Calculated properties

LiSc2OsO6 [P21/c], +0.5% biaxial strain in the (001) plane | DFT (r2SCAN) | longest Li–X distance (X = first-shell neighbor): 2.060 angstrom | lattice strain perpendicular to the (001) planes: -0.818 %